First-principles data

| compound | symmetry | method | result |
|---|---|---|---|
| InGaSb2 | P3m1 | PBEsol | volume 32 Å³/atom |
| SnSi₅C₆ | C2 | r²SCAN | shortest distance from C to its first shell of neighbours 1.881 Å; longest distance from C to its first shell of neighbours 2.129 Å |